Simulation summary

Ni₂SmGe₂ (I4/mmm, no. 139) / HSE12 / density of states within about 0.2 eV of the Fermi energy 0.434 states/eV per atom / spin polarization near the Fermi level -24.87 % / largest atomic spin magnetic moment 5.149 μ_B
FeSi2 (P4/mmm), (110) surface, 5.7 Å film / HSE06 / density of states within about 0.2 eV of the Fermi energy 0.488 states/eV per atom
Ag₅ScY₄ (P4/mmm, no. 123), (101) face, film thickness 10.3 Å / r²SCAN / density of states within about 0.2 eV of the Fermi energy 0.736 states/eV per atom
MoZrGe (Pnma, no. 62), (001) face, film thickness 16.6 Å / r²SCAN / density of states within about 0.2 eV of the Fermi energy 0.549 states/eV per atom